WMo4N5 (P-6m2, No. 187) was studied in PBEsol+U, where its DOS within ~0.4 eV of EF equals 0.568 states/eV per atom. Within DFT-LDA, Rh3Al (P4/mbm, No. 127) is found to have a DOS within ~0.4 eV of EF of 0.881 states/eV per atom. Ge_Sb^× in Au2GeSb (R-3m, No. 166) (supercell of 28 atoms) was studied in MS-PBEl, where its DOS within ~0.4 eV of EF equals 0.449 states/eV per atom. N_i^× in Ti4C3O (R-3m, No. 166) (supercell of 32 atoms) was studied in DFT-LDA, where its DOS within ~0.4 eV of EF equals 0.322 states/eV per atom. Within r²SCAN+rVV10, Li_i^× in Mn2CrGeS6 (R3, No. 146) (supercell of 30 atoms) is found to have a DOS within ~0.4 eV of EF of 0.298 states/eV per atom, a spin polarisation in the vicinity of the Fermi level of 54.41 %, a net spin magnetic moment per cell of 31.87 μB and a largest single-site spin moment (m_max) of 4.059 μB. Within DFT-LDA, Cd_Ga in SrMgZnGa2 (I-4m2, No. 119) (1 in every 10 substituted) is found to have a DOS within ~0.4 eV of EF of 0.439 states/eV per atom. Within HSE12s, Cu_Pt in A15 V3Pt (Pm-3n, No. 223) (1 in every 8 substituted) is found to have a DOS within ~0.4 eV of EF of 0.759 states/eV per atom. Within BEEF-vdW, L12 MnNi3 (Pm-3m) is found to have a DOS within ~0.4 eV of EF of 1.062 states/eV per atom, a spin polarisation in the vicinity of the Fermi level of -0.20 % and a largest single-site spin moment (m_max) of 3.306 μB. Experimentally, it has an ordered moment of 3.2 μB (for Mn, ordered alloy). Hf2ZrScAl6 (C2, No. 5) was studied in vdW-DF2, where its DOS within ~0.4 eV of EF equals 0.641 states/eV per atom. Within r²SCAN+SOC, Bi_Si in Co2HfSi2 (I4/mmm, No. 139) (1 in every 10 substituted) is found to have a DOS within ~0.4 eV of EF of 0.547 states/eV per atom. A neutral H interstitial in BaCuSi (P4/nmm) (24-atom cell) was studied in r2SCAN meta-GGA, where its DOS within ~0.4 eV of EF equals 0.500 states/eV per atom. Ba3FeTa2O9 (P-3m1, No. 164) was studied in r2SCAN meta-GGA (remark: doubtful: the run may have ended in a false, metastable or unconverged electronic or spin state), where its DOS within ~0.4 eV of EF equals 0.172 states/eV per atom and its spin polarisation in the vicinity of the Fermi level equals -99.94 %. Fe_Cu in MoCuAl4 (P4/mmm, No. 123) (1 in every 4 substituted) was studied in DFT (PBEsol), where its DOS within ~0.4 eV of EF equals 0.600 states/eV per atom, its spin polarisation in the vicinity of the Fermi level equals -2.60 %, its net spin magnetic moment per cell equals 0.285 μB and its largest single-site spin moment (m_max) equals 0.205 μB. Within optB88-vdW, Zr_Hf (site 3 of 3) in Hf5In (P4/mmm, No. 123) (1 in every 20 substituted) is found to have a DOS within ~0.4 eV of EF of 1.103 states/eV per atom. Within MN12-L, YCo2Si2 (I4/mmm, No. 139) is found to have a DOS within ~0.4 eV of EF of 0.430 states/eV per atom. Within SOGGA, PdTe (R-3m, No. 166) is found to have a DOS within ~0.4 eV of EF of 0.508 states/eV per atom. LaAu4 (I4/mmm, No. 139) was studied in HSE06 hybrid DFT, where its DOS within ~0.4 eV of EF equals 0.311 states/eV per atom, its arithmetic mean of the Voigt and Reuss shear moduli equals 17.74 GPa, its Hill Young's modulus EH equals 50.23 GPa, its C11 equals 137.9 GPa, its C12 equals 94.52 GPa and its C13 equals 74.03 GPa. Co substituting for Cu in Ni3CuAl4 (Pmmm) (1 in 4) was studied in HSE06 hybrid DFT, where its DOS within ~0.4 eV of EF equals 0.273 states/eV per atom. HfNbTi2O8 (Cmmm) was studied in HSE06 hybrid DFT, where its DOS within ~0.4 eV of EF equals 0.104 states/eV per atom, its spin polarisation in the vicinity of the Fermi level equals 92.84 % and its largest single-site spin moment (m_max) equals 0.359 μB. Within r²SCAN+rVV10+SOC, a neutral La vacancy (8-fold site) in La3Au8Al3 (P-1) (28-atom cell) is found to have a DOS within ~0.4 eV of EF of 0.464 states/eV per atom. Within DFT (PBEsol), Mg2Au9Ag (P4/mmm) is found to have a DOS within ~0.4 eV of EF of 0.304 states/eV per atom. Within r2SCAN meta-GGA, Nb_Cu in L12 AuCu3 (1 in every 24 substituted) is found to have a DOS within ~0.4 eV of EF of 0.385 states/eV per atom. NbMoSe4 (Cm, No. 8) was studied in optB88-vdW, where its DOS within ~0.4 eV of EF equals 0.415 states/eV per atom. Within MS-B86bl, Ca5MgGa2 (Fmmm, No. 69) is found to have a DOS within ~0.4 eV of EF of 0.850 states/eV per atom. V_Ir^× (11-fold site) in ScIr6Si4 (P-6m2, No. 187) (supercell of 33 atoms) was studied in OFR2, where its DOS within ~0.4 eV of EF equals 0.350 states/eV per atom. Within SOGGA11, Ag_Cu in Sc4IrCu2Al (R-3m, No. 166) (1 in every 8 substituted) is found to have a DOS within ~0.4 eV of EF of 0.612 states/eV per atom. Within r2SCAN meta-GGA, ZnV2O4 (I41/amd, No. 141) (remark: doubtful: the run may have ended in a false, metastable or unconverged electronic or spin state) is found to have a DOS within ~0.4 eV of EF of 0.448 states/eV per atom. Mg_Sn in Ti4C2GeSn (P-6m2, No. 187) (1 in every 4 substituted) was studied in r2SCAN meta-GGA, where its DOS within ~0.4 eV of EF equals 0.393 states/eV per atom. TaNb3C4 (Pm-3m, No. 221) was studied in rev-vdW-DF2, where its DOS within ~0.4 eV of EF equals 0.345 states/eV per atom. In_Al (6-fold site) in Cu2Al3 (P-3m1, No. 164) (1 in every 18 substituted) was studied in HSE06 hybrid DFT, where its DOS within ~0.4 eV of EF equals 0.218 states/eV per atom. Cu2In (Cmcm, No. 63) was studied in DFT-LDA, where its DOS within ~0.4 eV of EF equals 0.272 states/eV per atom. V_Si^× (site 3 of 3) in Si4GeSn3 (Pmm2, No. 25) (supercell of 32 atoms) was studied in DFT (PBEsol), where its DOS within ~0.4 eV of EF equals 0.268 states/eV per atom.